{"formula": "ferroelectric LiNbO₃", "case": "niobium-on-lithium antisite (NbLi), at the chemical potential limit most favorable to the defect", "xc": "r²SCAN with HSE06 band edges", "remark": "further charges may be stable", "formation energy with the Fermi level at midgap [eV]": -4.63}
{"formula": "BaLa2PtO5", "sg": "P4/mbm", "case": "Mn on Pt's site, in the growth that favours it most", "xc": "r²SCAN with HSE06 band edges", "formation energy with the Fermi level at midgap [eV]": 1.44}
{"formula": "BaSO₄", "sg": "Pnma", "case": "samarium substituting for barium (SmBa), at the chemical potential limit most favorable to the defect", "xc": "r²SCAN with HSE06 band edges", "formation energy with the Fermi level at midgap [eV]": 1.17}
{"formula": "BaIn2O4", "sg": "P21/c", "case": "interstitial In, in the growth that favours it most", "xc": "r²SCAN with HSE06 band edges", "remark": "further charges may be stable", "formation energy with the Fermi level at midgap [eV]": 0.40}
{"formula": "LuBiO₃", "sg": "Pnma", "case": "nickel substituting for lutetium (NiLu), at the chemical potential limit most favorable to the defect", "xc": "r²SCAN with HSE06 band edges", "formation energy with the Fermi level at midgap [eV]": 0.07}
{"formula": "Cu₂SiTe₃", "sg": "Cc", "case": "manganese substituting for copper (MnCu), 4a site at x = 0.01, y = 0.25, z = 0.5, growth conditions giving the lowest defect formation energy", "xc": "r²SCAN+rVV10 with HSE06 band edges", "formation energy with the Fermi level at midgap [eV]": 0.98}
{"formula": "K₃VO₃S", "sg": "P2₁/m", "case": "manganese substituting for vanadium (Mn_V), at the chemical potential limit most favorable to the defect", "xc": "r²SCAN with HSE06 band edges", "remark": "further charges may be stable", "formation energy with the Fermi level at midgap [eV]": 1.14}
{"formula": "β-Ga₂O₃", "sg": "C2/m", "case": "interstitial phosphorus (Pᵢ), at the chemical potential limit most favorable to the defect", "xc": "r²SCAN with HSE06 band edges", "formation energy with the Fermi level at midgap [eV]": 0.88}
{"formula": "SrTiO₃", "sg": "R-3c", "case": "titanium-on-strontium antisite (TiSr), at the chemical potential limit most favorable to the defect", "xc": "r²SCAN with HSE06 band edges", "remark": "further charges may be stable; By its imaginary polar vibration the perfect crystal would distort at 0 K, and these numbers are for the undistorted form", "formation energy with the Fermi level at midgap [eV]": -1.29}
{"formula": "MoO₃", "sg": "P6₃/m", "case": "niobium substituting for molybdenum (NbMo), μi fixed by the host's decomposition phases", "xc": "r²SCAN with HSE06 band edges", "formation energy with the Fermi level at midgap [eV]": 1.33}
{"formula": "zircon-type ZrSiO₄", "case": "gadolinium substituting for zirconium (GdZr), at the chemical potential limit most favorable to the defect", "xc": "r²SCAN with HSE06 band edges", "remark": "further charges may be stable", "formation energy with the Fermi level at midgap [eV]": -0.07}
{"formula": "GaAl₃Sb₄", "sg": "P-43m", "case": "aluminum self-interstitial (Alᵢ), at the chemical potential limit most favorable to the defect", "xc": "r²SCAN+rVV10 with HSE06 band edges", "remark": "further charges may be stable", "formation energy with the Fermi level at midgap [eV]": 1.51}
{"formula": "ScInO₃", "sg": "R-3", "case": "magnesium substituting for indium (MgIn), at the chemical potential limit most favorable to the defect", "xc": "r²SCAN with HSE06 band edges", "remark": "further charges may be stable", "formation energy with the Fermi level at midgap [eV]": 0.48}
{"formula": "RbHfF5", "sg": "Cmce", "case": "Ta on Hf's site, in the growth that favours it most", "xc": "r²SCAN with HSE06 band edges", "formation energy with the Fermi level at midgap [eV]": -0.90}
{"formula": "alpha-KHF₂", "case": "hydrogen self-interstitial (Hᵢ), at the chemical potential limit most favorable to the defect", "xc": "r²SCAN with HSE06 band edges", "formation energy with the Fermi level at midgap [eV]": 1.01}
{"formula": "BaGa2Si2O8", "sg": "C2/c", "case": "Tb on Ba's site, in the growth that favours it most", "xc": "r²SCAN with HSE06 band edges", "formation energy with the Fermi level at midgap [eV]": 1.07}
{"formula": "o-HfO₂", "sg": "Pca2₁", "case": "beryllium substituting for hafnium (BeHf), at the chemical potential limit most favorable to the defect", "xc": "r²SCAN with HSE06 band edges", "remark": "further charges may be stable", "formation energy with the Fermi level at midgap [eV]": 1.00}
{"formula": "Ba₂AlNbO₆", "sg": "Fm-3m", "case": "manganese substituting for niobium (MnNb), at the chemical potential limit most favorable to the defect", "xc": "r²SCAN with HSE06 band edges", "formation energy with the Fermi level at midgap [eV]": 0.97}
{"formula": "YOF", "sg": "Pnma", "case": "fluorine-site vacancy (VF), at the chemical potential limit most favorable to the defect", "xc": "r²SCAN with HSE06 band edges", "remark": "further charges may be stable", "formation energy with the Fermi level at midgap [eV]": -0.36}
{"formula": "defect chalcopyrite ZnGa₂S₄", "case": "gallium self-interstitial (Gaᵢ), at the chemical potential limit most favorable to the defect", "xc": "r²SCAN with HSE06 band edges", "formation energy with the Fermi level at midgap [eV]": 1.42}
{"formula": "GaVO4", "sg": "C2/m", "case": "V on Ga's site, in the growth that favours it most", "xc": "r²SCAN with HSE06 band edges", "formation energy with the Fermi level at midgap [eV]": -1.05}
{"formula": "α-Mg₂GeO₄", "case": "magnesium-on-germanium antisite (MgGe), at the chemical potential limit most favorable to the defect", "xc": "r²SCAN with HSE06 band edges", "remark": "further charges may be stable", "formation energy with the Fermi level at midgap [eV]": 3.56}
{"formula": "wurtzite-derived Mg₂SbN₃", "case": "tungsten substituting for antimony (WSb), μi fixed by the host's decomposition phases", "xc": "r²SCAN with HSE06 band edges", "remark": "further charges may be stable", "formation energy with the Fermi level at midgap [eV]": 0.49}
{"formula": "MgHg₂S₃", "sg": "Imm2", "case": "mercury self-interstitial (Hgᵢ), at the chemical potential limit most favorable to the defect", "xc": "r²SCAN+rVV10 with HSE06 band edges", "remark": "further charges may be stable", "formation energy with the Fermi level at midgap [eV]": 0.61}
{"formula": "MgZn₃O₄", "sg": "Cm", "case": "zinc self-interstitial (Znᵢ), at the chemical potential limit most favorable to the defect", "xc": "r²SCAN with HSE06 band edges", "remark": "further charges may be stable", "formation energy with the Fermi level at midgap [eV]": 1.05}
{"formula": "Sr₂GeO₄", "sg": "Fddd", "case": "aluminum substituting for germanium (AlGe), at the chemical potential limit most favorable to the defect", "xc": "r²SCAN with HSE06 band edges", "formation energy with the Fermi level at midgap [eV]": 0.54}
{"formula": "Hf₂ON₂", "sg": "P1", "case": "sulfur substituting for nitrogen (SN), 1a site at x = 0.98, y = 0.2, z = 0.92, growth conditions giving the lowest defect formation energy", "xc": "r²SCAN with HSE06 band edges", "formation energy with the Fermi level at midgap [eV]": 1.73}
{"formula": "BiZn2VO6", "sg": "P-1", "case": "Al on Zn's site, site 2i at 0.28 0.91 0.59, in the growth that favours it most", "xc": "r²SCAN with HSE06 band edges", "remark": "further charges may be stable", "formation energy with the Fermi level at midgap [eV]": 0.25}
{"formula": "Hf₃ZrO₈", "sg": "I-42m", "case": "niobium substituting for hafnium (NbHf), 2a site at x = 0, y = 0, z = 0, growth conditions giving the lowest defect formation energy", "xc": "r²SCAN with HSE06 band edges", "formation energy with the Fermi level at midgap [eV]": -0.75}
{"formula": "Zn₂GaO₂N", "sg": "Cmc2₁", "case": "oxygen-on-nitrogen antisite (ON), μi fixed by the host's decomposition phases", "xc": "r²SCAN with HSE06 band edges", "remark": "further charges may be stable", "formation energy with the Fermi level at midgap [eV]": -1.06}
{"formula": "TiGe₂O₆", "sg": "C2/c", "case": "chlorine substituting for oxygen (ClO), at (0.13, 0.48, 0.94), Wyckoff 8f, defect E_form minimized over allowed chemical potentials", "xc": "r²SCAN with HSE06 band edges", "remark": "further charges may be stable", "formation energy with the Fermi level at midgap [eV]": 0.33}
{"formula": "orthorhombic strontium yttrium oxide (SrY2O4)", "sg": "#63", "case": "Mn-for-Y substitution, at the allowed chemical potentials that minimize its formation energy", "xc": "r²SCAN with HSE06 band edges", "remark": "further charges may be stable", "formation energy with the Fermi level at midgap [eV]": 1.24}